Calculated properties

ωB97M-V//ωB97X-D3(BJ) predicts that H⁺ elimination from SnH3(NH2)⁺ in vacuum to yield SnH2(NH2) (remark: not checked against measurements) has a fragmentation energy at 0 K of 7.77 eV.
ωB97M-V//ωB97X-D3(BJ) predicts that F⁺ elimination from IrO2F2⁺ in vacuum to yield IrO2F (remark: not checked against measurements; unsure, as CCSD(T) disagrees) has a fragmentation energy at 0 K of 8.65 eV.
ωB97M-V//ωB97X-D3(BJ) predicts that the gas-phase dissociation Ru(CO)(CNMe)⁻ → Ru(CO)⁻ + CNMe (CNMe: methyl isocyanide) (remark: not checked against measurements) has a fragmentation energy at 0 K of 1.36 eV.
ωB97M-V//ωB97X-D3(BJ) predicts that the gas-phase dissociation SnH3(NMe2)⁻ → SnH2(NMe2)⁻ + H (remark: not checked against measurements; the ion is at best metastable) has a fragmentation energy at 0 K of 0.91 eV.